| formula | system | functional | remark | result |
|---|---|---|---|---|
| gas-phase abstraction Ti(CH3CH(CH3)O)4 + CH3 → Ti(CH3CH(CH2)O)(CH3CH(CH3)O)3 + CH4 | - | transition-state theory with Eckart tunneling on r2SCAN-D4//ωB97X-D3(BJ) | not checked against measurements | log₁₀[k$_{∞}$(100 °C)/(cm³ molec⁻¹ s⁻¹)] -18.2; log₁₀[k$_{∞}$(200 °C)/(cm³ molec⁻¹ s⁻¹)] -17.4; log₁₀[k$_{∞}$(300 °C)/(cm³ molec⁻¹ s⁻¹)] -16.8; log₁₀[k$_{∞}$(400 °C)/(cm³ molec⁻¹ s⁻¹)] -16.3 |
| the gas-phase abstraction Sb(N(CH3)2)3 + CH3 → Sb(CH3NCH2)(N(CH3)2)2 + CH4 | - | transition-state theory with Eckart tunneling on PBE0-D3(BJ)//ωB97X-D3(BJ) | - | log₁₀[k$_{∞}$(100 °C)/(cm³ molec⁻¹ s⁻¹)] -15.0; log₁₀[k$_{∞}$(200 °C)/(cm³ molec⁻¹ s⁻¹)] -14.6; log₁₀[k$_{∞}$(300 °C)/(cm³ molec⁻¹ s⁻¹)] -14.3; log₁₀[k$_{∞}$(400 °C)/(cm³ molec⁻¹ s⁻¹)] -14.1 |
| NbI$_{5}$ + SiH$_{2}$Cl$_{2}$ → NbHI$_{4}$ + SiHCl$_{2}$I (gas-phase ligand exchange) | - | transition-state theory with Eckart tunneling on PBE0-D3(BJ)//ωB97X-D3(BJ) | not checked against measurements | log₁₀[k$_{∞}$(100 °C)/(cm³ molec⁻¹ s⁻¹)] -22.8; log₁₀[k$_{∞}$(200 °C)/(cm³ molec⁻¹ s⁻¹)] -21.3; log₁₀[k$_{∞}$(300 °C)/(cm³ molec⁻¹ s⁻¹)] -20.3; log₁₀[k$_{∞}$(400 °C)/(cm³ molec⁻¹ s⁻¹)] -19.6 |
| protonolysis reaction Ta(CH$_{3}$O)$_{3}$(NH$_{2}$)$_{2}$(g) + NH$_{3}$(g) → Ta(CH$_{3}$O)$_{2}$(NH$_{2}$)$_{3}$(g) + CH$_{3}$OH(g) | - | transition-state theory with Eckart tunneling on PBE0-D3(BJ)//ωB97X-D3(BJ) | the same calculation in ωB97M-V missed its lab check on rates | log₁₀[k$_{∞}$(100 °C)/(cm³ molec⁻¹ s⁻¹)] -19.0; log₁₀[k$_{∞}$(200 °C)/(cm³ molec⁻¹ s⁻¹)] -17.8; log₁₀[k$_{∞}$(300 °C)/(cm³ molec⁻¹ s⁻¹)] -16.9; log₁₀[k$_{∞}$(400 °C)/(cm³ molec⁻¹ s⁻¹)] -16.3 |
| bimolecular oxidative-addition reaction between IrH(PF$_{3}$)$_{3}$(g) and H$_{2}$O(g) producing IrH$_{2}$(OH)(PF$_{3}$)$_{3}$(g) | - | transition-state theory with Eckart tunneling on ωB97M-V//ωB97X-D3(BJ) | this method missed its lab check on rates; may be far slower at low pressure | log₁₀[k$_{∞}$(100 °C)/(cm³ molec⁻¹ s⁻¹)] -27.6; log₁₀[k$_{∞}$(200 °C)/(cm³ molec⁻¹ s⁻¹)] -24.8; log₁₀[k$_{∞}$(300 °C)/(cm³ molec⁻¹ s⁻¹)] -22.9; log₁₀[k$_{∞}$(400 °C)/(cm³ molec⁻¹ s⁻¹)] -21.5 |
| addition Mo((CH$_{3}$)$_{3}$CN)2(N(CH$_{3}$)$_{2}$)2(g) + CH$_{3}$OH(g) → Mo((CH$_{3}$)$_{3}$CNH)((CH$_{3}$)$_{3}$CN)(N(CH$_{3}$)$_{2}$)2(CH$_{3}$O)(g) | - | transition-state theory with Eckart tunneling on ωB97M-V//ωB97X-D3(BJ) | not checked against measurements; may be far slower at low pressure | log₁₀[k$_{∞}$(100 °C)/(cm³ molec⁻¹ s⁻¹)] -22.2; log₁₀[k$_{∞}$(200 °C)/(cm³ molec⁻¹ s⁻¹)] -20.9; log₁₀[k$_{∞}$(300 °C)/(cm³ molec⁻¹ s⁻¹)] -20.0; log₁₀[k$_{∞}$(400 °C)/(cm³ molec⁻¹ s⁻¹)] -19.3 |
| gas-phase abstraction from AlF$_{3}$ by GeH$_{3}$ to form AlF$_{2}$ and GeH$_{3}$F | - | transition-state theory with Eckart tunneling on PBE0-D3(BJ)//ωB97X-D3(BJ) | in ωB97M-V at 300 °C it's limited by the products' separation, so only an upper bound | log₁₀[k$_{∞}$(100 °C)/(cm³ molec⁻¹ s⁻¹)] -23.6; log₁₀[k$_{∞}$(200 °C)/(cm³ molec⁻¹ s⁻¹)] -20.5; log₁₀[k$_{∞}$(300 °C)/(cm³ molec⁻¹ s⁻¹)] -18.5; log₁₀[k$_{∞}$(400 °C)/(cm³ molec⁻¹ s⁻¹)] -17.1 |
| gas-phase abstraction pathway from W(CH$_{3}$)$_{6}$ + O to W(CH$_{2}$)(CH$_{3}$)$_{5}$ + OH | - | transition-state theory with Eckart tunneling on r2SCAN-D4//ωB97X-D3(BJ) (ωB97X-V for some structures) | not checked against measurements | log₁₀[k$_{∞}$(100 °C)/(cm³ molec⁻¹ s⁻¹)] -9.2; log₁₀[k$_{∞}$(200 °C)/(cm³ molec⁻¹ s⁻¹)] -9.2; log₁₀[k$_{∞}$(300 °C)/(cm³ molec⁻¹ s⁻¹)] -9.2; log₁₀[k$_{∞}$(400 °C)/(cm³ molec⁻¹ s⁻¹)] -9.2 |
| gas-phase reaction WCl5 + SiH3OH → W(OSiH3)Cl4 + HCl | second reactant: a molecular model of a lone silanol, in its smallest model; surface modeled: silica | transition-state theory with Eckart tunneling on ωB97M-V//ωB97X-D3(BJ) | not checked against measurements; strong spin-orbit coupling is left out | log₁₀[k$_{∞}$(100 °C)/(cm³ molec⁻¹ s⁻¹)] -14.2; log₁₀[k$_{∞}$(200 °C)/(cm³ molec⁻¹ s⁻¹)] -14.3; log₁₀[k$_{∞}$(300 °C)/(cm³ molec⁻¹ s⁻¹)] -14.3; log₁₀[k$_{∞}$(400 °C)/(cm³ molec⁻¹ s⁻¹)] -14.2 |
| the gas-phase ligand exchange SiH3N(CH3)2 + SnCl4 → SiH2ClN(CH3)2 + SnHCl3 | - | transition-state theory with Eckart tunneling on ωB97M-V//ωB97X-D3(BJ) | not checked against measurements | log₁₀[k$_{∞}$(100 °C)/(cm³ molec⁻¹ s⁻¹)] -27.7; log₁₀[k$_{∞}$(200 °C)/(cm³ molec⁻¹ s⁻¹)] -25.0; log₁₀[k$_{∞}$(300 °C)/(cm³ molec⁻¹ s⁻¹)] -23.2; log₁₀[k$_{∞}$(400 °C)/(cm³ molec⁻¹ s⁻¹)] -22.0 |
| gas-phase oxidative addition Rh(EtCp) + H2O → RhH(EtCp)(OH) | - | transition-state theory with Eckart tunneling on ωB97M-V//ωB97X-D3(BJ) | this method missed its lab check on rates; needs a change of spin, so may be far slower; another path, which needs no crossing of spins, may set the rate; may be far slower at low pressure | log10 k$_{HPL}$ (singlet pathway, T = 100 °C, k in cm³/molecule/s) -19.0; log10 k$_{HPL}$ (singlet pathway, T = 200 °C, k in cm³/molecule/s) -18.0; log10 k$_{HPL}$ (singlet pathway, T = 300 °C, k in cm³/molecule/s) -17.4; log10 k$_{HPL}$ (singlet pathway, T = 400 °C, k in cm³/molecule/s) -16.8 |
| protonolysis reaction Ti(NH$_{2}$)Br$_{3}$(g) + NH$_{3}$(g) → Ti(NH$_{2}$)$_{2}$Br$_{2}$(g) + HBr(g) | - | transition-state theory with Eckart tunneling on ωB97M-V//ωB97X-D3(BJ) | this method missed its lab check on rates | log₁₀[k$_{∞}$(100 °C)/(cm³ molec⁻¹ s⁻¹)] -21.9; log₁₀[k$_{∞}$(200 °C)/(cm³ molec⁻¹ s⁻¹)] -20.3; log₁₀[k$_{∞}$(300 °C)/(cm³ molec⁻¹ s⁻¹)] -19.1; log₁₀[k$_{∞}$(400 °C)/(cm³ molec⁻¹ s⁻¹)] -18.3 |
| gas-phase reaction Hf(CH3O)(MeCp)2(CH3) + Si(NH2)4 → Hf(CH3O)(MeCp)(CH3)(NH2) + Si(NH2)3(cyclo[C(CH3)CHCHCHCH]) | second reactant: a molecular model of an amino group; surface modeled: silicon nitride | transition-state theory with Eckart tunneling on PBE0-D3(BJ)//ωB97X-D3(BJ) | not checked against measurements; another of the model's groups binds in the highest saddle, which may lie too low | log₁₀[k$_{∞}$(100 °C)/(cm³ molec⁻¹ s⁻¹)] -33.3; log₁₀[k$_{∞}$(200 °C)/(cm³ molec⁻¹ s⁻¹)] -29.9; log₁₀[k$_{∞}$(300 °C)/(cm³ molec⁻¹ s⁻¹)] -27.7; log₁₀[k$_{∞}$(400 °C)/(cm³ molec⁻¹ s⁻¹)] -26.1 |
| gas-phase protolysis WH2Cp2 + (CH3)3CNH2 → WH((CH3)3CNH)Cp2 + H2 | - | transition-state theory with Eckart tunneling on r2SCAN-D4//ωB97X-D3(BJ) | the same calculation in ωB97M-V missed its lab check on rates | log₁₀[k$_{∞}$(100 °C)/(cm³ molec⁻¹ s⁻¹)] -51.9; log₁₀[k$_{∞}$(200 °C)/(cm³ molec⁻¹ s⁻¹)] -44.2; log₁₀[k$_{∞}$(300 °C)/(cm³ molec⁻¹ s⁻¹)] -39.1; log₁₀[k$_{∞}$(400 °C)/(cm³ molec⁻¹ s⁻¹)] -35.5 |
| gas-phase protolysis SiH3N(CH3)2 + CH3C(O)OH → SiH2(N(CH3)2)(OC(CH3)(O)) + H2 | - | transition-state theory with Eckart tunneling on PW6B95-D3(BJ)//ωB97X-D3(BJ) | the same calculation in ωB97M-V missed its lab check on rates | log₁₀[k$_{∞}$(100 °C)/(cm³ molec⁻¹ s⁻¹)] -25.5; log₁₀[k$_{∞}$(200 °C)/(cm³ molec⁻¹ s⁻¹)] -23.5; log₁₀[k$_{∞}$(300 °C)/(cm³ molec⁻¹ s⁻¹)] -22.1; log₁₀[k$_{∞}$(400 °C)/(cm³ molec⁻¹ s⁻¹)] -21.1 |
| TaCl$_{5}$ + Ga(CH$_{3}$)$_{3}$ → Ta(CH$_{3}$)Cl$_{4}$ + Ga(CH$_{3}$)$_{2}$Cl (gas-phase ligand exchange) | - | transition-state theory with Eckart tunneling on ωB97M-V//ωB97X-D3(BJ) | not checked against measurements; overstated, as the saddle lies below the reactants | log₁₀[k$_{∞}$(100 °C)/(cm³ molec⁻¹ s⁻¹)] -12.2; log₁₀[k$_{∞}$(200 °C)/(cm³ molec⁻¹ s⁻¹)] -12.7; log₁₀[k$_{∞}$(300 °C)/(cm³ molec⁻¹ s⁻¹)] -13.0; log₁₀[k$_{∞}$(400 °C)/(cm³ molec⁻¹ s⁻¹)] -13.2 |
| reaction of RuCl4 with SiHCl3 to form Ru(SiCl3)Cl3 and HCl in the gas phase | - | transition-state theory with Eckart tunneling on CCSD(T)//ωB97X-D3(BJ) | not checked against measurements; a ground state's spin is unsure; its basis overbinds saddles with such heavy atoms, so the barrier is probably too low | log₁₀[k$_{∞}$(100 °C)/(cm³ molec⁻¹ s⁻¹)] -26.5; log₁₀[k$_{∞}$(200 °C)/(cm³ molec⁻¹ s⁻¹)] -23.9; log₁₀[k$_{∞}$(300 °C)/(cm³ molec⁻¹ s⁻¹)] -22.3; log₁₀[k$_{∞}$(400 °C)/(cm³ molec⁻¹ s⁻¹)] -21.0 |
| the gas-phase reaction Hf(MeCp)2(CH3)2 + Si(OH)(NH2)3 → Hf(OSi(NH2)3)(MeCp)2(CH3) + CH4 | second reactant: a molecular model of a silanol on nitride; surface modeled: silicon nitride | transition-state theory with Eckart tunneling on PBE0-D3(BJ)//ωB97X-D3(BJ) | not checked against measurements | log₁₀[k$_{∞}$(100 °C)/(cm³ molec⁻¹ s⁻¹)] -18.6; log₁₀[k$_{∞}$(200 °C)/(cm³ molec⁻¹ s⁻¹)] -18.4; log₁₀[k$_{∞}$(300 °C)/(cm³ molec⁻¹ s⁻¹)] -18.3; log₁₀[k$_{∞}$(400 °C)/(cm³ molec⁻¹ s⁻¹)] -18.2 |
| gas-phase oxidative addition Ru(Me-amd)2(CO) + CH3OH → RuH(Me-amd)2(CH3O)(CO) | Me-amd: N,N'-dimethylacetamidinate | transition-state theory with Eckart tunneling on PBE0-D3(BJ)//ωB97X-D3(BJ) | the same calculation in ωB97M-V missed its lab check on rates; part of the path wasn't followed, so the barrier may be higher; may be far slower at low pressure | log₁₀[k$_{∞}$(100 °C)/(cm³ molec⁻¹ s⁻¹)] -26.3; log₁₀[k$_{∞}$(200 °C)/(cm³ molec⁻¹ s⁻¹)] -24.0; log₁₀[k$_{∞}$(300 °C)/(cm³ molec⁻¹ s⁻¹)] -22.4; log₁₀[k$_{∞}$(400 °C)/(cm³ molec⁻¹ s⁻¹)] -21.2 |
| bimolecular oxidative-addition reaction between CoCl$_{2}$(g) and CH$_{4}$(g) producing CoH(CH$_{3}$)Cl$_{2}$(g) | - | transition-state theory with Eckart tunneling on PW6B95-D3(BJ)//ωB97X-D3(BJ) | the same calculation in ωB97M-V missed its lab check on rates; needs a change of spin, so may be far slower; may be far slower at low pressure | log10 of the doublet-path HPL rate coefficient (cm³/molecule/s) at 100 °C -44.4; log10 of the doublet-path HPL rate coefficient (cm³/molecule/s) at 200 °C -37.5; log10 of the doublet-path HPL rate coefficient (cm³/molecule/s) at 300 °C -33.0; log10 of the doublet-path HPL rate coefficient (cm³/molecule/s) at 400 °C -29.7 |
| the gas-phase ligand exchange WOF4 + SiCl(CH3)3 → WOClF3 + SiF(CH3)3 | - | transition-state theory with Eckart tunneling on PBE0-D3(BJ)//ωB97X-D3(BJ) | not checked against measurements | log₁₀[k$_{∞}$(100 °C)/(cm³ molec⁻¹ s⁻¹)] -24.3; log₁₀[k$_{∞}$(200 °C)/(cm³ molec⁻¹ s⁻¹)] -22.4; log₁₀[k$_{∞}$(300 °C)/(cm³ molec⁻¹ s⁻¹)] -21.1; log₁₀[k$_{∞}$(400 °C)/(cm³ molec⁻¹ s⁻¹)] -20.2 |
| gas-phase protolysis Ru(MeCp)2 + HCOOH → Ru(HCOO)(MeCp) + MeCpH | MeCpH: 1-methylcyclopentadiene | transition-state theory with Eckart tunneling on ωB97M-V//ωB97X-D3(BJ) | this method missed its lab check on rates | log₁₀[k$_{∞}$(100 °C)/(cm³ molec⁻¹ s⁻¹)] -39.2; log₁₀[k$_{∞}$(200 °C)/(cm³ molec⁻¹ s⁻¹)] -33.9; log₁₀[k$_{∞}$(300 °C)/(cm³ molec⁻¹ s⁻¹)] -30.3; log₁₀[k$_{∞}$(400 °C)/(cm³ molec⁻¹ s⁻¹)] -27.9 |
| PtCl2(CO)2 + Al(C2H5)3 → Pt(C2H5)Cl(CO)2 + Al(C2H5)2Cl (gas-phase ligand exchange) | - | transition-state theory with Eckart tunneling on PW6B95-D3(BJ)//ωB97X-D3(BJ) | not checked against measurements; overstated, as the saddle lies below the reactants | log₁₀[k$_{∞}$(100 °C)/(cm³ molec⁻¹ s⁻¹)] -15.3; log₁₀[k$_{∞}$(200 °C)/(cm³ molec⁻¹ s⁻¹)] -15.5; log₁₀[k$_{∞}$(300 °C)/(cm³ molec⁻¹ s⁻¹)] -15.6; log₁₀[k$_{∞}$(400 °C)/(cm³ molec⁻¹ s⁻¹)] -15.6 |
| the gas-phase protolysis Rh(EtCp)(CO)2 + CH3CH2OH → Rh(CH3CH2O)(CO)2 + EtCpH | EtCpH: 1-ethylcyclopentadiene | transition-state theory with Eckart tunneling on r2SCAN-D4//ωB97X-D3(BJ) | the same calculation in ωB97M-V missed its lab check on rates | log₁₀[k$_{∞}$(100 °C)/(cm³ molec⁻¹ s⁻¹)] -28.5; log₁₀[k$_{∞}$(200 °C)/(cm³ molec⁻¹ s⁻¹)] -24.4; log₁₀[k$_{∞}$(300 °C)/(cm³ molec⁻¹ s⁻¹)] -22.3; log₁₀[k$_{∞}$(400 °C)/(cm³ molec⁻¹ s⁻¹)] -21.2 |